DFT results

bare a-InGaZnO₄ surface, surface Zn atom (bonded to 3 O, and to Cl of the adsorbate; 1.7 Å below the adsorbate-free surface's top heavy atom) beside reacted SiCl4 (split into Cl3Si (on O and Zn) and Cl (on Ga)), adsorbed at an areal density of 0.86/nm² by PBEsol ΔSCF on r2SCAN+rVV10 geometries (remark: its lab check passed, but had no case like this; one small patch, and a learned potential made the glass; other products may be lower) -> core-level Zn 2p3/2 binding-energy shift (relative to the substrate's own line) 0.47 eV
bare wurtzite ZnO(10-10), surface Zn atom (bonded to 3 O, and to N of the adsorbate; level with the adsorbate-free surface's top heavy atom; Zn-O 1.94 to 2.06 Å, Zn-adsorbate N 2.03 Å) beside the adsorbed product of the step Hf(NMe2)4 → Hf(NMe2)3* + NMe2*, coverage 0.75 per nm² by HSE06 ΔSCF on r2SCAN+rVV10 geometries (remark: its lab check passed, but had no case like this; the product may have lower forms) -> core-level Zn 2p3/2 binding-energy shift (relative to the substrate's own line) 0.47 eV